When coesite (SiO2) (biaxially strained by +1% in the (100) plane) is calculated with r2SCAN, the onset energy of strong light absorption (abs. coeff. 10/μm) is 8.342 eV, the spectral reflectance at 589 nm is 5.071 %, the refractive index at 589 nm is 1.581, the optical extinction coefficient at a wavelength of 589 nm is 0.000, the refractive index at 193 nm is 1.724 and the optical extinction coefficient at a wavelength of 193 nm is 0.000. In the lab, unstrained SiO2 (coesite, C2/c) shows a refractive index of 1.596 (single value).
When AlAsSiS (space group P3m1) (biaxially strained by +1% in the (0001) plane) is calculated with PBEsol+D3(BJ), the onset energy of strong light absorption (abs. coeff. 10/μm) is 2.215 eV, the spectral reflectance at 589 nm is 33.71 %, the refractive index at 589 nm is 3.727, the optical extinction coefficient at a wavelength of 589 nm is 0.379, the refractive index at 193 nm is 1.614 and the optical extinction coefficient at a wavelength of 193 nm is 2.927.
When In4Ga3AlSb8 (space group P-4m2) is calculated with r2SCAN, the onset energy of strong light absorption (abs. coeff. 10/μm) is 1.565 eV, the spectral reflectance at 589 nm is 41.97 %, the refractive index at 589 nm is 4.169 and the optical extinction coefficient at a wavelength of 193 nm is 2.083.
When the cesium indium bismuth hydride CsInBiH (space group P3m1) (biaxially strained by +2% in the (0001) plane) is calculated with r2SCAN+rVV10, the onset energy of strong light absorption (abs. coeff. 10/μm) is 1.441 eV, the spectral reflectance at 589 nm is 32.54 %, the refractive index at 589 nm is 3.395, the optical extinction coefficient at a wavelength of 589 nm is 0.903, the refractive index at 193 nm is 0.881 and the optical extinction coefficient at a wavelength of 193 nm is 1.719.
We ran HSE06+D3(BJ) on B3N2P (space group Fmm2) (at 3 gigapascals) and found that its onset energy of strong light absorption (abs. coeff. 10/μm) is 3.196 eV, its spectral reflectance at 589 nm is 21.25 %, its refractive index at 589 nm is 2.710, its optical extinction coefficient at a wavelength of 589 nm is 0.002, its refractive index at 193 nm is 1.980 and its optical extinction coefficient at a wavelength of 193 nm is 0.954.
We ran HSE06 on PbGe2SSe2 (space group Imm2) and found that its onset energy of strong light absorption (abs. coeff. 10/μm) is 1.640 eV, its spectral reflectance at 589 nm is 48.72 %, its refractive index at 589 nm is 4.963, its optical extinction coefficient at a wavelength of 589 nm is 1.775, its refractive index at 193 nm is 1.138 and its optical extinction coefficient at a wavelength of 193 nm is 2.094.
When Cd2Pb2SeTe3 (space group Amm2) is calculated with SOGGA, the onset energy of strong light absorption (abs. coeff. 10/μm) is 1.657 eV, the spectral reflectance at 589 nm is 37.76 %, the refractive index at 589 nm is 3.670, the optical extinction coefficient at a wavelength of 589 nm is 1.332, the refractive index at 193 nm is 1.177 and the optical extinction coefficient at a wavelength of 193 nm is 1.808.
When α-TeO2 (+3% biaxial strain in (001), no Poisson relaxation) is calculated with r2SCAN, the onset energy of strong light absorption (abs. coeff. 10/μm) is 3.726 eV, the spectral reflectance at 589 nm is 16.45 %, the refractive index at 589 nm is 2.365, the optical extinction coefficient at a wavelength of 589 nm is 0.000, the refractive index at 193 nm is 1.786 and the optical extinction coefficient at a wavelength of 193 nm is 1.357. Experimentally, unstrained TeO2 (P41212) has a refractive index of 2.26 (at 633 nm).
We ran OFR2 on C3H3BrO2 (space group Cmc21) (at 2 gigapascals) and found that its onset energy of strong light absorption (abs. coeff. 10/μm) is 2.936 eV, its spectral reflectance at 589 nm is 13.40 %, its refractive index at 589 nm is 2.155, its optical extinction coefficient at a wavelength of 589 nm is 0.000, its refractive index at 193 nm is 1.435 and its optical extinction coefficient at a wavelength of 193 nm is 0.511.
When the calcium hafnium platinum oxide Ca4HfPtO8 (space group P2/m) is calculated with v2-sregTM, the onset energy of strong light absorption (abs. coeff. 10/μm) is 3.500 eV, the spectral reflectance at 589 nm is 15.83 %, the refractive index at 589 nm is 2.321, the optical extinction coefficient at a wavelength of 589 nm is 0.024, the refractive index at 193 nm is 2.152 and the optical extinction coefficient at a wavelength of 193 nm is 0.992.
When Kr (space group Fm-3m) (at 8 gigapascals) is calculated with r2SCAN+D3(BJ), the onset energy of strong light absorption (abs. coeff. 10/μm) is 9.695 eV, the spectral reflectance at 589 nm is 6.271 %, the refractive index at 589 nm is 1.668, the optical extinction coefficient at a wavelength of 589 nm is 0.000, the refractive index at 193 nm is 1.815 and the optical extinction coefficient at a wavelength of 193 nm is 0.000. Measurements on Kr (solid, Fm-3m) at ambient pressure find a refractive index of 1.367 (at 589 nm, 67 K).
We ran B1WC on CaHF (space group Pmmn) and found that its onset energy of strong light absorption (abs. coeff. 10/μm) is 5.254 eV, its spectral reflectance at 589 nm is 6.355 %, its refractive index at 589 nm is 1.674, its optical extinction coefficient at a wavelength of 589 nm is 0.000, its refractive index at 193 nm is 1.931 and its optical extinction coefficient at a wavelength of 193 nm is 0.562.
When SbScO3 (space group R3m) is calculated with r2SCAN, the onset energy of strong light absorption (abs. coeff. 10/μm) is 4.160 eV, the spectral reflectance at 589 nm is 14.12 %, the refractive index at 589 nm is 2.204, the optical extinction coefficient at a wavelength of 589 nm is 0.000, the refractive index at 193 nm is 2.498 and the optical extinction coefficient at a wavelength of 193 nm is 1.490.
We ran LDA on the rubidium lithium aluminum hydride Rb2LiAlH6 (space group Fm-3m) and found that its onset energy of strong light absorption (abs. coeff. 10/μm) is 4.613 eV, its spectral reflectance at 589 nm is 12.94 %, its refractive index at 589 nm is 2.124, its optical extinction coefficient at a wavelength of 589 nm is 0.000, its refractive index at 193 nm is 1.374 and its optical extinction coefficient at a wavelength of 193 nm is 1.985.
When Cs2LiAgBr2Cl2 (space group Pmm2) is calculated with PBEsol, the onset energy of strong light absorption (abs. coeff. 10/μm) is 4.237 eV, the spectral reflectance at 589 nm is 10.12 %, the refractive index at 589 nm is 1.933, the optical extinction coefficient at a wavelength of 589 nm is 0.000, the refractive index at 193 nm is 2.477 and the optical extinction coefficient at a wavelength of 193 nm is 0.735.
We ran r2SCAN+rVV10 on YLuTa2N4O2 (space group Fmm2) and found that its onset energy of strong light absorption (abs. coeff. 10/μm) is 2.014 eV, its spectral reflectance at 589 nm is 31.84 %, its refractive index at 589 nm is 3.496, its optical extinction coefficient at a wavelength of 589 nm is 0.548, its refractive index at 193 nm is 2.112 and its optical extinction coefficient at a wavelength of 193 nm is 1.494.
We ran PBEsol on the zinc titanium oxide ZnTiO3 (space group Pnma) and found that its onset energy of strong light absorption (abs. coeff. 10/μm) is 2.586 eV, its spectral reflectance at 589 nm is 26.48 %, its refractive index at 589 nm is 3.120, its optical extinction coefficient at a wavelength of 589 nm is 0.000, its refractive index at 193 nm is 2.050 and its optical extinction coefficient at a wavelength of 193 nm is 1.246.
We ran r2SCAN on the lead magnesium selenide PbMgSe2 (space group Pmc21) (same cell size and shape as PbCdSe2) and found that its onset energy of strong light absorption (abs. coeff. 10/μm) is 2.878 eV, its spectral reflectance at 589 nm is 22.33 %, its refractive index at 589 nm is 2.792, its optical extinction coefficient at a wavelength of 589 nm is 0.000, its refractive index at 193 nm is 1.567 and its optical extinction coefficient at a wavelength of 193 nm is 1.393.
When YbZnSbF (space group P4/nmm) (on the lattice of EuZnSbF) is calculated with r2SCAN, the onset energy of strong light absorption (abs. coeff. 10/μm) is 2.182 eV, the spectral reflectance at 589 nm is 37.91 %, the refractive index at 589 nm is 4.177, the optical extinction coefficient at a wavelength of 589 nm is 0.330, the refractive index at 193 nm is 0.654 and the optical extinction coefficient at a wavelength of 193 nm is 1.760.
We ran PBEsol on 8H-SiC (space group P63mc) and found that its onset energy of strong light absorption (abs. coeff. 10/μm) is 4.470 eV, its spectral reflectance at 589 nm is 22.89 %, its refractive index at 589 nm is 2.835, its optical extinction coefficient at a wavelength of 589 nm is 0.000, its refractive index at 193 nm is 3.908 and its optical extinction coefficient at a wavelength of 193 nm is 2.036. In experiments on SiC (hexagonal (moissanite), P63mc), the refractive index is 2.65 (single crystal).
When Al2S3 (space group Pna21) is calculated with DD-r2SCANH, the onset energy of strong light absorption (abs. coeff. 10/μm) is 4.491 eV, the spectral reflectance at 589 nm is 17.97 %, the refractive index at 589 nm is 2.472, the optical extinction coefficient at a wavelength of 589 nm is 0.000, the refractive index at 193 nm is 3.391 and the optical extinction coefficient at a wavelength of 193 nm is 1.204.
When InAl5As4P2 (space group P3m1) (at 2 gigapascals) is calculated with HSE06, the onset energy of strong light absorption (abs. coeff. 10/μm) is 3.600 eV, the spectral reflectance at 589 nm is 24.61 %, the refractive index at 589 nm is 2.969, the optical extinction coefficient at a wavelength of 589 nm is 0.000, the refractive index at 193 nm is 2.050 and the optical extinction coefficient at a wavelength of 193 nm is 2.935.
When the zinc lanthanum lead oxide ZnLa2PbO6 (space group R-3) is calculated with r2SCAN, the onset energy of strong light absorption (abs. coeff. 10/μm) is 3.123 eV, the spectral reflectance at 589 nm is 17.47 %, the refractive index at 589 nm is 2.436, the optical extinction coefficient at a wavelength of 589 nm is 0.016, the refractive index at 193 nm is 2.201 and the optical extinction coefficient at a wavelength of 193 nm is 1.127.
We ran HSE06 on Pb3Te2Br2 (space group C2/m) (+1.5% biaxial strain in the (001) plane) and found that its onset energy of strong light absorption (abs. coeff. 10/μm) is 2.179 eV, its spectral reflectance at 589 nm is 37.23 %, its refractive index at 589 nm is 4.106, its optical extinction coefficient at a wavelength of 589 nm is 0.300, its refractive index at 193 nm is 0.856 and its optical extinction coefficient at a wavelength of 193 nm is 1.287.